{"compound": "cubic HfC", "space_group": "Fm-3m", "system": "Mo diffusion via vacancies, substituting for Hf, as a complex with a vacant Hf site", "method": "RPBE on r2SCAN geometries", "remark": "the same calculation in r2SCAN missed its lab check; a lower path may be missing", "extrinsic diffusion activation energy (fixed vacancy concentration) [eV]": 4.65}